{"formula": "Cl–Si(100)(2×1) with one Si–Cl bond per dimer atom", "case": "C atom (in C4H11O3P; bonded to 2 H and 2 C; C-C 1.53 Å) of reacted BuPO3H2 (bonded to the surface, from which Cl came loose), adsorption density 0.42 nm⁻²", "xc": "HSE06 ΔSCF on r2SCAN+rVV10 geometries", "remark": "its lab check passed, but had no case like this; other products may be lower", "core-level C 1s binding energy (from the vacuum level of the adsorbate-free surface, calibrated to one measured line) [eV]": 290.72}
{"formula": "hydroxylated (0001) surface of α-Al2O3 with a bridging OH density of 15.3 nm⁻²", "case": "C atom (in a molecule with no bond to the surface; bonded to 4 C; C-C 1.51 to 1.54 Å) of intact adsorbed 2,2,6,6-tetramethyl-3,5-heptanedione (enol), adsorption density 0.73 nm⁻²", "xc": "HSE06 ΔSCF on r2SCAN+rVV10 geometries", "remark": "its lab check passed, but had no case like this", "core-level C 1s binding energy (from the vacuum level of the adsorbate-free surface, calibrated to one measured line) [eV]": 290.77}